| Crystal | Symmetry | System | Method | Remark | Result |
|---|---|---|---|---|---|
| orthorhombic ZrNiSb | Pnma, #62 | - | r2SCAN | - | bulk modulus B 145 GPa |
| Zn5Al2S8 | I-4m2 | - | r2SCAN | - | volume 20.1 Å³ per atom |
| rhombohedral GaAl3O6 | R-3, #148 | nickel at an interstitial site | r2SCAN, against HSE06's band edges | - | donor energy level below the bottom of the conduction band 1.88 eV; acceptor energy level E_A measured from the top of the valence band 6.57 eV; ionization energy of the deepest defect level, measured from the nearer band edge 2.19 eV |
| Tb2Er3Ge4 | P21/c | - | r2SCAN | - | mean formation energy of a set of vacancies 1.81 eV |
| orthorhombic BaSm2O4 | Pnma, #62 | - | HSE06 | 4f levels left out | calculated minimum direct band gap 4.62 eV; calculated band gap including spin-orbit coupling 4.61 eV |
| triclinic Sr4Zr3TiO12 | P-1, #2 | - | r2SCAN | - | net magnetic moment μ 0.00 Bohr magnetons per atom |
| monoclinic Bi8In3Nb4BO28 | P2/m, #10 | ISPIN = 1 | HSE06 | - | calculated E_gap 3.08 eV |
| tetragonal NiAsO4 | I41md, #109 | - | r2SCAN | - | E_form -1.18 eV atom⁻¹ |
| monoclinic HfSe3 (hafnium triselenide) | P21/m, #11 | - | r2SCAN+rVV10 | - | E_form -1.17 eV atom⁻¹ |
| rhombohedral Zr5C4 | R-3m, #166 | Cu in dilute solid solution | r2SCAN | - | solution energy of Cu relative to its pure element 1.31 eV; E_sol(Cu) at the solubility limit 1.48 eV; ΔV_rel(Cu) 8.2 Å^3; solution enthalpy difference (at saturation minus from the element) 0.16 eV |
| monoclinic SrCa7Hf12O32 | Cm, #8 | - | r2SCAN | - | volume 14.2 Å³ per atom |
| hexagonal BaPt3Cu2 | P6/mmm, #191 | (21-30) surface | r2SCAN | - | γ_surf 1.47 J/m² |